rhombohedral CrLi2PoO6 (R3) was studied in DFT-r2SCAN, where its electron DOS mass m_de equals 13 m₀, its effective DOS N_c (T = 300 K) equals 1.2e+21 per cm³, its energy separation between the two lowest conduction bands equals 0.08 eV, its hole effective mass equals 4.7 m₀, its density of states effective mass of holes equals 11 m₀ and its N_v at 300 K equals 9.2e+20 per cm³. orthorhombic Pd4Ni2As3 (Amm2) was studied in DFT-r2SCAN, where its elastic stiffness C44 equals 36.8 GPa, its elastic stiffness C55 equals 7.2 GPa and its elastic stiffness C66 equals 31.0 GPa. monoclinic Np2AcK3Se6 (C2/m) was studied in r²SCAN+rVV10, where its formation enthalpy equals -1.9 eV per atom. rhombohedral Zn2AgBa (R3m) was studied in DFT-r2SCAN, where its imaginary part of the interband dielectric function at 3 eV equals 5.5 and its imaginary part of the interband dielectric function at 5 eV equals 3.4. Within DFT-r2SCAN, orthorhombic NiCo5 (Amm2) is found to have a formation enthalpy of 0.0 eV per atom. Within DFT-r2SCAN, orthorhombic CuSc2B6 (Pbam) is found to have a bare Drude plasma energy of 3.17 eV, a minimum unscreened plasma energy over polarizations of 2.10 eV, a lowest bulk plasmon energy of 20.07 eV, a solar absorptance α_s (opaque) of 50 %, a T_vis of a 10 nm film of 33 % and a width of the hyperbolic frequency range of 0.00 eV. triclinic C14H7NaO8 (P-1) was studied in r²SCAN+rVV10, where its elastic stiffness C24 equals 11.8 GPa, its elastic stiffness C25 equals -8.0 GPa, its elastic stiffness C26 equals -9.1 GPa, its elastic stiffness C34 equals 21.0 GPa, its elastic stiffness C35 equals -18.3 GPa and its elastic stiffness C36 equals -9.4 GPa. Within DFT-r2SCAN, tetragonal Y5Ge2B8 (P4/mbm) is found to have a R(450 nm) of 39 %, a R(550 nm) of 42 %, a R(633 nm) of 43 % and a R(650 nm) of 43 %.